Simulation summary

Ni2CsF6 (I41/amd, No. 141), neutral vacancy on the Cs sublattice (VCs), periodic cell with 36 atoms by HSE06 (remark: doubtful: the cells may be in different spin or electronic states, so their differences needn't come from the stated change) -> density of states within about 0.4 eV of the Fermi energy 0.060 states/eV per atom, maximum atom-resolved spin moment 1.556 μB
perovskite YTiO3 (Pnma), Cl substituting for O (5-fold site), 1 in 24 by PBEsol (remark: doubtful: the moment doesn't fit the electron count, so bands are partly filled on this k-mesh) -> density of states within about 0.4 eV of the Fermi energy 0.433 states/eV per atom, spin polarization near the Fermi level 49.98 %, M_tot per cell 8.541 μB, maximum atom-resolved spin moment 0.719 μB
AlB2-type TiB2 (P6/mmm) by rev-vdW-DF2 -> density of states within about 0.4 eV of the Fermi energy 0.145 states/eV per atom
TiRh4Zn2Ge (P4/mmm), Al substituting for Ge, 1 in 4 by HSE06 -> density of states within about 0.4 eV of the Fermi energy 0.187 states/eV per atom
CuZr4As (P4/mcc, No. 124) by HISS -> density of states within about 0.4 eV of the Fermi energy 0.651 states/eV per atom
Co7Ge2Si2 (P-6m2, No. 187) by PBEsol -> density of states within about 0.4 eV of the Fermi energy 1.140 states/eV per atom, spin polarization near the Fermi level -18.92 %, maximum atom-resolved spin moment 0.790 μB
Ag5Pt4 (I4/mmm, No. 139), neutral Pt-on-Ag antisite defect (PtAg) (next to 6 Ag and 6 Pt), periodic cell with 27 atoms by PBEsol -> density of states within about 0.4 eV of the Fermi energy 0.773 states/eV per atom
ordered W0.25Mo0.75 (Pm-3n, No. 223) by r2SCAN-L -> density of states within about 0.4 eV of the Fermi energy 0.607 states/eV per atom